RbNbO₃ [P4mm, no. 99] by a learned potential, harmonic, on a structure that the potential relaxed and DFT didn't => lowest optical phonon at Γ (negative if imaginary) by a learned potential -186 cm⁻¹, highest phonon at Γ without the LO shift by a learned potential 677 cm⁻¹, lowest phonon among the waves that double the cell (negative if imaginary) by a learned potential -175 cm⁻¹, most imaginary phonon (negative, or 0 if there is none) by a learned potential -186 cm⁻¹, top of the phonon spectrum by a learned potential 885 cm⁻¹
CrO(SO₄) [P1̄, no. 2] by PET-OMat, harmonic (on a structure that the potential relaxed and DFT didn't) => lowest optical phonon at Γ (negative if imaginary) by a learned potential 10 cm⁻¹, highest phonon at Γ without the LO shift by a learned potential 1090 cm⁻¹, lowest phonon among the waves that double the cell (negative if imaginary) by a learned potential -33 cm⁻¹, most imaginary phonon (negative, or 0 if there is none) by a learned potential -33 cm⁻¹, top of the phonon spectrum by a learned potential 1109 cm⁻¹
Ti₅As₆ [P3̄1m, no. 162] by a learned potential, harmonic, on a structure that the potential relaxed and DFT didn't => lowest optical phonon at Γ (negative if imaginary) by a learned potential 104 cm⁻¹, highest phonon at Γ without the LO shift by a learned potential 326 cm⁻¹, lowest phonon among the waves that double the cell (negative if imaginary) by a learned potential 66 cm⁻¹, most imaginary phonon (negative, or 0 if there is none) by a learned potential 0 cm⁻¹, top of the phonon spectrum by a learned potential 326 cm⁻¹, mean phonon frequency by a learned potential 192 cm⁻¹
Te2Cl [C2/m] by a learned potential, harmonic, on a structure that the potential relaxed and DFT didn't => lowest optical phonon at Γ (negative if imaginary) by a learned potential 37 cm⁻¹, highest phonon at Γ without the LO shift by a learned potential 197 cm⁻¹, lowest phonon among the waves that double the cell (negative if imaginary) by a learned potential 9 cm⁻¹, most imaginary phonon (negative, or 0 if there is none) by a learned potential 0 cm⁻¹, top of the phonon spectrum by a learned potential 213 cm⁻¹, mean phonon frequency by a learned potential 106 cm⁻¹
KTl5S3 [P31m] by a learned potential, harmonic, on a structure that the potential relaxed and DFT didn't => lowest optical phonon at Γ (negative if imaginary) by a learned potential -23 cm⁻¹, highest phonon at Γ without the LO shift by a learned potential 204 cm⁻¹, lowest phonon among the waves that double the cell (negative if imaginary) by a learned potential 9 cm⁻¹, most imaginary phonon (negative, or 0 if there is none) by a learned potential -23 cm⁻¹, top of the phonon spectrum by a learned potential 246 cm⁻¹
CdB₂O₄ [P2₁/c, no. 14] by a learned potential, harmonic, on a structure that the potential relaxed and DFT didn't => lowest optical phonon at Γ (negative if imaginary) by a learned potential 81 cm⁻¹, highest phonon at Γ without the LO shift by a learned potential 1486 cm⁻¹, lowest phonon among the waves that double the cell (negative if imaginary) by a learned potential 43 cm⁻¹, most imaginary phonon (negative, or 0 if there is none) by a learned potential 0 cm⁻¹, top of the phonon spectrum by a learned potential 1637 cm⁻¹, mean phonon frequency by a learned potential 584 cm⁻¹
LiSrVO₄ [I4̄, no. 82] by PET-MAD, harmonic (on a structure that the potential relaxed and DFT didn't) => lowest optical phonon at Γ (negative if imaginary) by a learned potential 151 cm⁻¹, highest phonon at Γ without the LO shift by a learned potential 836 cm⁻¹, lowest phonon among the waves that double the cell (negative if imaginary) by a learned potential 77 cm⁻¹, most imaginary phonon (negative, or 0 if there is none) by a learned potential 0 cm⁻¹, top of the phonon spectrum by a learned potential 909 cm⁻¹, mean phonon frequency by a learned potential 382 cm⁻¹
SrBe₃O₄ [P6̄2c, no. 190] by a learned potential, harmonic, on a structure that the potential relaxed and DFT didn't => lowest optical phonon at Γ (negative if imaginary) by a learned potential 99 cm⁻¹, highest phonon at Γ without the LO shift by a learned potential 1019 cm⁻¹, lowest phonon among the waves that double the cell (negative if imaginary) by a learned potential 64 cm⁻¹, most imaginary phonon (negative, or 0 if there is none) by a learned potential 0 cm⁻¹, top of the phonon spectrum by a learned potential 1135 cm⁻¹, mean phonon frequency by a learned potential 535 cm⁻¹
Mg₅TeO₆(TeO₃)₂ [P3, no. 143] by a learned potential, harmonic, on a structure that the potential relaxed and DFT didn't => lowest optical phonon at Γ (negative if imaginary) by a learned potential 70 cm⁻¹, highest phonon at Γ without the LO shift by a learned potential 835 cm⁻¹, lowest phonon among the waves that double the cell (negative if imaginary) by a learned potential 17 cm⁻¹, most imaginary phonon (negative, or 0 if there is none) by a learned potential 0 cm⁻¹, top of the phonon spectrum by a learned potential 846 cm⁻¹, mean phonon frequency by a learned potential 400 cm⁻¹
Cr(SO₄)F [C2/c, no. 15] by a learned potential, harmonic, on a structure that the potential relaxed and DFT didn't => lowest optical phonon at Γ (negative if imaginary) by a learned potential 100 cm⁻¹, highest phonon at Γ without the LO shift by a learned potential 1225 cm⁻¹, lowest phonon among the waves that double the cell (negative if imaginary) by a learned potential 73 cm⁻¹, most imaginary phonon (negative, or 0 if there is none) by a learned potential 0 cm⁻¹, top of the phonon spectrum by a learned potential 1277 cm⁻¹, mean phonon frequency by a learned potential 510 cm⁻¹
Li₇Np₂N₆ [Cmmm, no. 65] by PET-OMat, harmonic (on a structure that the potential relaxed and DFT didn't) => lowest optical phonon at Γ (negative if imaginary) by a learned potential 88 cm⁻¹, highest phonon at Γ without the LO shift by a learned potential 679 cm⁻¹, lowest phonon among the waves that double the cell (negative if imaginary) by a learned potential 19 cm⁻¹, most imaginary phonon (negative, or 0 if there is none) by a learned potential 0 cm⁻¹, top of the phonon spectrum by a learned potential 701 cm⁻¹, mean phonon frequency by a learned potential 324 cm⁻¹
Cs4Sb2S5 [C2] by a learned potential, harmonic, on a structure that the potential relaxed and DFT didn't => lowest optical phonon at Γ (negative if imaginary) by a learned potential 31 cm⁻¹, highest phonon at Γ without the LO shift by a learned potential 376 cm⁻¹, lowest phonon among the waves that double the cell (negative if imaginary) by a learned potential 17 cm⁻¹, most imaginary phonon (negative, or 0 if there is none) by a learned potential 0 cm⁻¹, top of the phonon spectrum by a learned potential 384 cm⁻¹, mean phonon frequency by a learned potential 131 cm⁻¹
MgCuAs [Cmcm, no. 63] by PET-MAD, harmonic (on a structure that the potential relaxed and DFT didn't) => lowest optical phonon at Γ (negative if imaginary) by a learned potential 40 cm⁻¹, highest phonon at Γ without the LO shift by a learned potential 300 cm⁻¹, lowest phonon among the waves that double the cell (negative if imaginary) by a learned potential 21 cm⁻¹, most imaginary phonon (negative, or 0 if there is none) by a learned potential 0 cm⁻¹, top of the phonon spectrum by a learned potential 303 cm⁻¹, mean phonon frequency by a learned potential 158 cm⁻¹
Mn₂CoH₅ [I4mm, no. 107] by PET-OMat, harmonic (on a structure that the potential relaxed and DFT didn't) => lowest optical phonon at Γ (negative if imaginary) by a learned potential -405 cm⁻¹, highest phonon at Γ without the LO shift by a learned potential 1610 cm⁻¹, lowest phonon among the waves that double the cell (negative if imaginary) by a learned potential -442 cm⁻¹, most imaginary phonon (negative, or 0 if there is none) by a learned potential -442 cm⁻¹, top of the phonon spectrum by a learned potential 1684 cm⁻¹
NaTaO₃ [Im3̄, no. 204] by PET-MAD, harmonic (on a structure that the potential relaxed and DFT didn't) => lowest optical phonon at Γ (negative if imaginary) by a learned potential 31 cm⁻¹, highest phonon at Γ without the LO shift by a learned potential 881 cm⁻¹, lowest phonon among the waves that double the cell (negative if imaginary) by a learned potential 41 cm⁻¹, most imaginary phonon (negative, or 0 if there is none) by a learned potential 0 cm⁻¹, top of the phonon spectrum by a learned potential 911 cm⁻¹, mean phonon frequency by a learned potential 309 cm⁻¹
CsCuCdSe₂ [I4̄m2, no. 119], element: Cu by PET-MAD, harmonic, on a structure that the potential relaxed and DFT didn't => lowest optical phonon at Γ (negative if imaginary) by a learned potential 34 cm⁻¹, highest phonon at Γ without the LO shift by a learned potential 172 cm⁻¹, lowest phonon among the waves that double the cell (negative if imaginary) by a learned potential 20 cm⁻¹, most imaginary phonon (negative, or 0 if there is none) by a learned potential 0 cm⁻¹, top of the phonon spectrum by a learned potential 188 cm⁻¹, mean phonon frequency by a learned potential 89 cm⁻¹
KLi3AgBr5 [P21] by a learned potential, harmonic, on a structure that the potential relaxed and DFT didn't => lowest optical phonon at Γ (negative if imaginary) by a learned potential 22 cm⁻¹, highest phonon at Γ without the LO shift by a learned potential 360 cm⁻¹, lowest phonon among the waves that double the cell (negative if imaginary) by a learned potential -7 cm⁻¹, top of the phonon spectrum by a learned potential 375 cm⁻¹
NaVH4 [P4/mmm] by PET-OMat, harmonic (on a structure that the potential relaxed and DFT didn't) => lowest optical phonon at Γ (negative if imaginary) by a learned potential 168 cm⁻¹, highest phonon at Γ without the LO shift by a learned potential 1325 cm⁻¹, lowest phonon among the waves that double the cell (negative if imaginary) by a learned potential 90 cm⁻¹, most imaginary phonon (negative, or 0 if there is none) by a learned potential 0 cm⁻¹, top of the phonon spectrum by a learned potential 1333 cm⁻¹, mean phonon frequency by a learned potential 736 cm⁻¹
KGeBr₃ [P2₁3, no. 198] by PET-MAD, harmonic (on a structure that the potential relaxed and DFT didn't) => lowest optical phonon at Γ (negative if imaginary) by a learned potential 20 cm⁻¹, highest phonon at Γ without the LO shift by a learned potential 220 cm⁻¹, lowest phonon among the waves that double the cell (negative if imaginary) by a learned potential 11 cm⁻¹, most imaginary phonon (negative, or 0 if there is none) by a learned potential 0 cm⁻¹, top of the phonon spectrum by a learned potential 225 cm⁻¹, mean phonon frequency by a learned potential 92 cm⁻¹
Sr₂MnTeO₆ [Pn3̄, no. 201] by a learned potential, harmonic, on a structure that the potential relaxed and DFT didn't => lowest optical phonon at Γ (negative if imaginary) by a learned potential -76 cm⁻¹, highest phonon at Γ without the LO shift by a learned potential 769 cm⁻¹, lowest phonon among the waves that double the cell (negative if imaginary) by a learned potential -44 cm⁻¹, most imaginary phonon (negative, or 0 if there is none) by a learned potential -76 cm⁻¹, top of the phonon spectrum by a learned potential 777 cm⁻¹
ZnPtC₂N₂ [Cmcm, no. 63] by PET-MAD, harmonic (on a structure that the potential relaxed and DFT didn't) => lowest optical phonon at Γ (negative if imaginary) by a learned potential -6 cm⁻¹, highest phonon at Γ without the LO shift by a learned potential 2077 cm⁻¹, lowest phonon among the waves that double the cell (negative if imaginary) by a learned potential -14 cm⁻¹, most imaginary phonon (negative, or 0 if there is none) by a learned potential -14 cm⁻¹, top of the phonon spectrum by a learned potential 2077 cm⁻¹
KLiZnCl₄ [I4̄, no. 82] by a learned potential, harmonic, on a structure that the potential relaxed and DFT didn't => lowest optical phonon at Γ (negative if imaginary) by a learned potential 76 cm⁻¹, highest phonon at Γ without the LO shift by a learned potential 358 cm⁻¹, lowest phonon among the waves that double the cell (negative if imaginary) by a learned potential 46 cm⁻¹, most imaginary phonon (negative, or 0 if there is none) by a learned potential 0 cm⁻¹, top of the phonon spectrum by a learned potential 402 cm⁻¹, mean phonon frequency by a learned potential 172 cm⁻¹
Ti₂WAl [Fm3̄m, no. 225] by a learned potential, harmonic, on a structure that the potential relaxed and DFT didn't => lowest optical phonon at Γ (negative if imaginary) by a learned potential 166 cm⁻¹, highest phonon at Γ without the LO shift by a learned potential 335 cm⁻¹, lowest phonon among the waves that double the cell (negative if imaginary) by a learned potential 101 cm⁻¹, most imaginary phonon (negative, or 0 if there is none) by a learned potential 0 cm⁻¹, top of the phonon spectrum by a learned potential 362 cm⁻¹, mean phonon frequency by a learned potential 217 cm⁻¹
BaHfCl₆ [P6₃/m, no. 176] by PET-MAD, harmonic, on a structure that the potential relaxed and DFT didn't => lowest optical phonon at Γ (negative if imaginary) by a learned potential 31 cm⁻¹, highest phonon at Γ without the LO shift by a learned potential 337 cm⁻¹, lowest phonon among the waves that double the cell (negative if imaginary) by a learned potential 16 cm⁻¹, most imaginary phonon (negative, or 0 if there is none) by a learned potential 0 cm⁻¹, top of the phonon spectrum by a learned potential 339 cm⁻¹, mean phonon frequency by a learned potential 146 cm⁻¹